Computed values

formula, symmetry, functional, remark, result
tetragonal GaNbZr, "P4/nmm, no. 129", r2SCAN meta-GGA, elastically unstable, elastic constant (C11) 156 GPa; elastic constant (C12) 163 GPa; elastic constant (C13) 79.1 GPa; elastic constant (C33) 282 GPa; elastic constant (C44) 74.3 GPa; elastic constant (C66) 110 GPa
SrCdGeSe4, Ama2, r²SCAN+rVV10 shifted to the HSE06 gap, -, refractive index at long wavelengths 2.47; electronic permittivity 6.10; refractive index at 589 nm 2.65; birefringence at long wavelengths 0.196; birefringence at 589 nm 0.250; onset of direct absorption at 1 per μm 3.04 eV
La2MnN3, P1, r2SCAN meta-GGA, -, spin polarisation of current 100 %
trigonal At2Ce2Pb, "P-3m1, no. 164", r²SCAN+rVV10 shifted to the HSE06 gap, -, calculated onset above band gap 0.11 eV; onset of direct absorption at 10 per μm 0.74 eV; direct absorption at 589 nm 22 per μm; efficiency of an ideal solar cell 0.5 μm thick by direct absorption 13.2 %
KAc2Cl7, R-3m, r²SCAN+rVV10 shifted to the HSE06 gap, -, refractive index at 589 nm (across c) 1.74; refractive index at 589 nm (along c) 1.76
orthorhombic CuFeIrS4, "Imma, no. 74", r2SCAN meta-GGA, -, "electrons per atom (filled shells, S 3p) 4.6; band centre from the Fermi level (filled shells, S 3p) -4.27 eV"
orthorhombic HfMo14Ti, "Cmmm, no. 65", r2SCAN meta-GGA, -, width of hyperbolic range 0.00 eV; mean interband ε2 from 800 to 2500 nm 43
rhombohedral BaTe2Tl2, "R-3m, no. 166", r²SCAN+rVV10, -, nearest neighbours (Tl–Te) 3.25 Å; nearest neighbours (Ba–Te) 3.48 Å
Ca6PtAs2, P-62m, r²SCAN+rVV10, -, states at the Fermi level 0.43 per eV per atom
orthorhombic NbPdPt, "Pmmm, no. 47", r2SCAN meta-GGA, -, interband ε2 (0.5 eV) 41; interband ε2 (0.75 eV) 27; interband ε2 (1 eV) 22; interband ε2 (1.25 eV) 21; interband ε2 (1.5 eV) 23; interband ε2 (2 eV) 22
rhombohedral Br6GaNa2Sc, "R3, no. 146", r²SCAN+rVV10, -, nearest neighbours (Sc–Br) 2.64 Å; nearest neighbours (Na–Br) 2.89 Å; nearest neighbours (Ga–Br) 2.95 Å
cubic Ba2HfS6Sc, "Fm-3m, no. 225", r²SCAN+rVV10, -, mean Bader charge (Ba) 1.57 e; mean Bader charge (Sc) 1.86 e; mean Bader charge (Hf) 2.26 e; mean Bader charge (S) -1.21 e
tetragonal Cu2NaSe4Ta, "P-42m, no. 111", r²SCAN+rVV10, -, electron effective mass 1.00 m_e
YRh3B2, P6/mmm, r2SCAN meta-GGA, -, interband ε2 (0.5 eV) 43; interband ε2 (0.75 eV) 38; interband ε2 (1 eV) 27; interband ε2 (1.25 eV) 28; interband ε2 (1.5 eV) 25; interband ε2 (2 eV) 15
URu2Rh, P4/mmm, r2SCAN meta-GGA, -, mean Bader basin volume (U) 16.4 Å³; mean Bader basin volume (Ru) 15.3 Å³; mean Bader basin volume (Rh) 15.5 Å³
tetragonal Al9Sc2Ta, "P4/mmm, no. 123", r2SCAN meta-GGA, -, resistivity times mean free path along worst axis 14.0 ×10⁻¹⁶ Ω m²